At the DFT (PBEsol) level, beta-nickel(II) sulfide(11-20) surface (film thickness 9.4 Å) shows a surface energy σ of 0.8 J m⁻². According to PET-OMAD-S (machine-learned potential), the (010) surface of Sn2Ge3SeTe4 (Cm) (8.5 Å film) has a surface energy σ of 0.3 J m⁻².